{"compound": "orthorhombic BiSbOSe2", "space_group": "Cmc2_1, No. 36", "method": "r2SCAN", "average Sb nearest-neighbor distance [angstrom]": 2.204}